DFT results

- orthorhombic As4 Sc5 Se1 (Immm, No. 71), (010) face, As4 Sc5 Se1 termination above As4 Sc5 Se1: r2SCAN specific surface energy 0.69 J/m2